Ca-doped antipolar orthorhombic Pbca Hf$_{0.5}$Zr$_{0.5}$O$_{2}$ with 3.12% Ca on the cation sites and 1.56% charge-compensating O vacancies on the O sites, clamped to the polar phase's (001) plane at -2% biaxial strain, in its own lowest orientation, one quasi-random Zr16Hf15CaO63 cell by DFT-r2SCAN (remark: not checked against measurements) => film energy relative to the polar orthorhombic phase (Pca2_1) film -41.8 meV per formula unit
Sc-doped antipolar orthorhombic Pbca ZrO$_{2}$ with 6.25% Sc on the cation sites and 1.56% charge-compensating O vacancies on the O sites, clamped to the polar phase's (001) plane at -2% biaxial strain, in its own lowest orientation, one quasi-random Zr30Sc2O63 cell by DFT-PBEsol (remark: not checked against measurements) => film energy relative to the polar orthorhombic phase (Pca2_1) film -37.6 meV per formula unit